Calculated properties

- baddeleyite (ZrO2), N_O, at the O site with 3 Zr neighbors (average distance 2.09 Å), spin moment 0 μB in the +3 charge state and 1 μB in the +2 charge state, with the +3 charge state in a metastable structure: DFT (r2SCAN) (remark: one charge is never the lowest (negative U); a lower electronic state was found; such energies were too low in their lab check) vertical emission energy if radiative (electron capture at charge +3) 2.96 eV
- α-Al2O3, Mo_i, charge +1, spin 1/2, about Ci symmetry, nucleus: Al with 6 O at 1.84 to 1.98 Å, 3.69 Å from the atom with the most spin, mean of 2 alike: hybrid DFT (HSE06) (remark: the sign means little, as η is near 1) quadrupole coupling eQVzz/h of ²⁷Al 2.87 MHz, field-gradient asymmetry η 0.98
- Hf0.5Zr0.5O2:Ho (Pca2₁, 18.8% cation-site substitution, 4.69% of O sites vacant for charge balance), zero pressure, one Hf13Zr13Ho6O61 SQS: r2SCAN+rVV10 (remark: the polar phase is strongly distorted; a more distorted form of the stress-free polar phase is lower) effective coordination number of O 3.4, mean bond length of O 2.150 Å
- HfSiO4 (I41/amd), Al on Si's site next to interstitial H, charge -1, spin 1/2, about C1 symmetry, nucleus: Al with 4 O at 1.73 to 1.75 Å and 1 H at 1.93 Å, part of the defect, 1.93 Å from the atom with the most spin: DD-PBE0 on HSE06 geometries (remark: this charge is never the stable one) quadrupole coupling eQVzz/h of ²⁷Al -9.04 MHz, net spin on the atom (in its Voronoi cell) 0.003 electrons
- baddeleyite-type HfO2, Nb_Hf, most favourable atomic arrangement for each defect charge: hybrid DFT (HSE06) (remark: not checked against measurements) relaxation volume (charge -1, Fermi level at the valence band top) 1.9 Å³, relaxation volume (charge -1, Fermi level at the conduction band bottom) 1.8 Å³
- CCCH2CH2C(O)O adsorbed on the Ir(100) surface: rev-vdW-DF2 net Bader charge on the adsorbate -0.91 e, work function change on adsorption (one adsorbate per 1.19 nm²) -0.90 eV, highest harmonic wavenumber of the adsorbate 3044 cm-1
- sphalerite ZnSe, Fe_i, q = +1, 3 unpaired spins: hybrid DFT (HSE06) distance from Fe to Zn (the 3 nearest Zn) 2.63 Å, stretching force constant between Fe and Zn (the 3 nearest Zn) 2.2 eV/Å², distance from Fe to Zn (the 4th nearest Zn) 2.68 Å, stretching force constant between Fe and Zn (the 4th nearest Zn) 2.2 eV/Å², distance from Fe to Se (the 3 nearest Se) 2.78 Å, stretching force constant between Fe and Se (the 3 nearest Se) 0.7 eV/Å²
- single magnesium atom on the (0001) face of hafnium: DFT-PBEsol distance to the nearest Hf atom (at the easiest hop's saddle) 2.97 Å, height above the clean surface's outermost atom (at the easiest hop's saddle) 2.41 Å, magnitude of its Hirshfeld spin moment (at the easiest hop's saddle) 0.00 μB
- W-site Be in amorphous W39Si23N38, averaged over sites: DFT (r2SCAN) (remark: not checked against measurements; a learned potential made the glass; some hops differ from the host atom's; only 2 sites gave a value; sites were chosen for an easy hop of the host's atom) binding energy to a neighbouring W vacancy (positive if they attract) 0.02 eV, activation energy of the vacancy hop relative to W's own (barrier difference less binding) -1.18 eV
- a-InGaO (In:Ga = 3:1), O atom (bonded to 4 In; 3.44 Å from the defect) at an O vacancy (charge 0; the missing O was bonded to 4 In; nearest metals In at 1.7 Å, In at 2.3 Å, In at 2.6 Å, In at 2.7 Å and Ga at 2.9 Å): LAK on r2SCAN geometries (remark: such values missed their lab check; a learned potential made the glass; it may ionize in a larger cell) quadrupole coupling C_Q of ¹⁷O -2.77 MHz
- Si(100)-(2×1), with one H on each dimer atom, then modified (H replaced by Br: 1.7 per nm²), recoil ejection of SiBr from the surface, kick along the outward normal to the group SiBr as a whole, which has 3 Si-Si bonds to the surface and whose Si lies 2.08 Å below the highest atom, 1.18 nm² cell at 0 K: HSE06 on r2SCAN geometries (remark: the same calculation in r2SCAN missed its lab check on differences between elements' cohesive energies) frozen-atom removal energy (to take neutral SiBr far away with every atom frozen) 6.48 eV
- the reaction CH3CH(CH3)OH* → CH3CH(CH3)O* + H* on Ru(0001) precovered with 9.8 CO per nm², 1.02 nm² cell: RPBE//rev-vdW-DF2 (remark: the barrier may be too high, as the path starts above the reactants' lowest state; the reactant is unbound in this method, so this means little) activation barrier from the adsorbed reactant 1.30 eV
- adsorbed Si3H8 reacting with adsorbed Br to give adsorbed SiH3SiH2SiH2 plus adsorbed HBr on the Si-terminated (10-12) surface of NbSi2 precovered with 6.5 Br per nm², slab cell with a surface area of 1.53 nm²: r2SCAN+rVV10//rev-vdW-DF2 (remark: not checked against measurements; the surface itself rearranges; an adsorbed state may be short-lived) reaction energy (each species adsorbed separately) 0.43 eV
- bare Cu(111) surface, surface Cu atom (bonded to H and 9 Cu, and to Ge of the adsorbate; 0.1 Å above the adsorbate-free surface's top heavy atom; one of 2 alike) beside the adsorbed product of the step GeH4 → GeH3* + H*, at a coverage of 1.14/nm²: RPBE ΔSCF on r2SCAN+rVV10 geometries (remark: its lab check passed, but had no case like this; the product may have lower forms) core-level Cu 2p3/2 binding energy (from the Fermi level, calibrated to one measured line) 932.84 eV, core-level Cu 2p3/2 binding-energy shift (relative to the substrate's own line) 0.03 eV
- Ca on Mo's site in free-standing monolayer 2H-MoS2: r2SCAN+rVV10 (remark: a lower bound, as the guest's own compounds aren't counted; not checked against measurements) formation energy when neutral (Mo-rich, with Ca from fcc Ca) 2.97 eV, formation energy when neutral (S-rich, with Ca from fcc Ca) 0.19 eV
- TiAlN2 (I41/amd), interstitial V, an ordered alloy: optB86b-vdW on r2SCAN geometries (remark: not checked against measurements; a lower, disordered structure isn't counted; it pushes an atom of Al off its site) solution energy (against bulk V) 7.96 eV
- low-cristobalite SiO2(101) carrying 4.9 single (Q³) SiOH groups per 100 Å², reaction O-H* + GaCl3 → O-GaCl2* + HCl (first ligand exchange), A_cell = 1.63 nm²: r2SCAN+rVV10 highest occupied level of the slab (after the step, with any gaseous product gone, relative to vacuum) -8.41 eV, lowest unoccupied level of the slab (after the step, with any gaseous product gone, relative to vacuum) -2.22 eV, change in the cell's outward dipole (after the step, with any gaseous product gone, from the surface before the step) -0.26 e Å
- gaseous Rh(CO)(PF3), name: carbonyl(trifluorophosphine)rhodium: G0W0@ωB97X-D3(BJ)//ωB97X-D3(BJ) (remark: not checked against measurements) binding energy of occupied level 19 (counted from the highest, with levels of like energy grouped) 34.8 eV, binding energy of occupied level 20 (counted from the highest, with levels of like energy grouped) 38.0 eV, binding energy of occupied level 21 (counted from the highest, with levels of like energy grouped) 39.5 eV
- zinc-blende Si0.5Ge0.5 (F-43m), Mn_Si, ordered alloy, q = 0, S = 3/2, approximately C_3v symmetry: hybrid DFT (HSE06) (remark: may be spin-contaminated; sensitive to the k-mesh) net spin on all the Ge atoms -0.98 electrons, net spin on all the Mn atoms 4.32 electrons, net spin on all the Si atoms -0.34 electrons
- AlN (amorphous), reaction Al-N + CH3OH → Al-OCH3 + H-N of one molecule with one Al-N bond, at one 1.9 Å bond picked for a low transition state, with the attacked Al bonded to 4 N, and the leaving N to 5 Al at angles of 85°, 96°, 104° and 133° to the bond, before the molecule comes: r2SCAN+rVV10 (remark: a learned potential made the glass) Bader charge of the attacked Al 2.41 e, Bader charge of the leaving N -2.46 e
- Nb3Al (Pm-3n): RPBE on rescaled r2SCAN geometries (remark: not checked against measurements) bulk ballistic conductance per area at 300 K (along [110]) 0.989 ×10¹⁵ S/m²
- wurtzite BeO with Zn on 25% of the cation sites, stress-free, one quasi-random Be36Zn12O48 cell, lowest unconstrained path found for polarization reversal in 48 formula units: DFT-PBEsol (remark: not checked against measurements) switching barrier 53.9 meV per formula unit
- β-Si3N4(0001) with surface densities of 6.0 nm⁻² for NH2 and 6.0 nm⁻² for NH, band of the rock of CH3 bonded to C (mixed with the rock of CH3 bonded to N; one mode per cell) at the reacting site after the step N-Hf(NH2)(NEtMe)2* + NH3 → N-Hf(NH2)2(NEtMe)* + HNEtMe (earlier: Hf(NEtMe)4 binds at N-H and loses NEtMe as HNEtMe, then NH3 replaces the grafted group's NEtMe with NH2, releasing HNEtMe), 1.5 nm² per periodic cell: DFT-PBEsol (remark: not checked against measurements; the product may have lower forms; rough, from few k-points) infrared intensity (per cell, summed over both in-plane directions) 13 km/mol
- WS2 (P6_3/mmc), 2H structure, tensile strain applied along [2-1-10], other strain components free to relax: r2SCAN+rVV10 (remark: the structure may change to another form before the highest stress) transverse strain (along [0001], at 17.2% tensile strain) -4.6 %, transverse strain (along [0001], at 17.5% tensile strain) -5.0 %, transverse strain (along [0001], at 17.8% tensile strain) -4.9 %, transverse strain (along [0001], at 18.1% tensile strain) -4.9 %, transverse strain (along [0001], at 18.8% tensile strain) -4.9 %, transverse strain (along [0001], at 19.4% tensile strain) -5.0 %